- Nb$_{2}$TiN$_{3}$ [P-6m2], (11-20) surface, 5.8 Å thick film: HSE06 hybrid DFT (remark: doubtful: it includes the strain energy of another functional's geometry) surface energy γ 2.91 J/m²
- W$_{2}$NbC$_{3}$ [P-6m2], boron-on-carbon substitution (next to 6 W), 1/12 substitution: GGA-PBEsol density of states within about 0.4 eV of the Fermi energy 0.451 states/eV per atom
- Mn2Fe3Al4, (10-10) film, about 14 Å thick (on the ordered crystal's own axes), with In for the outermost Al: GGA-PBEsol density of states within about 0.2 eV of the Fermi energy 0.898 states/eV per atom, electron spin polarization in an energy window around E$_{F}$ -26.35 %, maximum site-projected spin moment 3.250 μB
- Ag$_{3}$Cu$_{3}$Ti$_{4}$ [Amm2]: HSE06 hybrid DFT (remark: not the ground state) computed energy band gap 0.00 eV
- NiPdCo$_{2}$ [P-6m2], (11-20) surface, 6.4 Å thick film: GGA-PBEsol density of states within about 0.2 eV of the Fermi energy 1.190 states/eV per atom, electron spin polarization in an energy window around E$_{F}$ -74.95 %, maximum site-projected spin moment 2.000 μB
- CuPt$_{2}$Hf, slab cut parallel to the (100) plane, ~8 Å slab cut parallel to the {110} planes of the tetragonal parent structure: GGA-PBEsol workfunction 4.69 eV
- Zn$_{4}$RhIrCa$_{2}$ [Amm2]: OFR2 density of states within about 0.4 eV of the Fermi energy 0.436 states/eV per atom
- In$_{6}$YLa$_{5}$ [Immm], (010) surface, 7.7 Å thick film: r2SCAN+D3(BJ)+SOC (remark: doubtful: it includes the strain energy of another functional's geometry) surface energy γ 1.21 J/m²